First-principles data

Calculations on Sc$_{14}$MgZr (No. 38) with DFT-r2SCAN yield a minimum scandium–magnesium bond distance d$_{min}$ of 3.05 Å, a distance between nearest scandium atoms of 3.11 Å and a minimum scandium–zirconium bond distance d$_{min}$ of 3.13 Å.

With r2SCAN+U, we obtain for CoTcO$_{5}$ (No. 15) a minimum technetium–oxygen bond distance d$_{min}$ of 1.71 Å and a minimum cobalt–oxygen bond distance d$_{min}$ of 1.76 Å.

Calculations on CH3O7PrS (P43) with r2SCAN+rVV10 yield a minimum hydrogen–oxygen bond distance d$_{min}$ of 0.97 Å, a minimum hydrogen–carbon bond distance d$_{min}$ of 1.10 Å, a minimum carbon–oxygen bond distance d$_{min}$ of 1.26 Å, a minimum sulfur–oxygen bond distance d$_{min}$ of 1.47 Å and a minimum praseodymium–oxygen bond distance d$_{min}$ of 2.39 Å.

With DFT-r2SCAN, we obtain for Sr$_{2}$Pt$_{4}$Zn$_{3}$Al (No. 115) a minimum platinum–aluminum bond distance d$_{min}$ of 2.53 Å, a minimum platinum–zinc bond distance d$_{min}$ of 2.53 Å and a minimum strontium–zinc bond distance d$_{min}$ of 3.25 Å.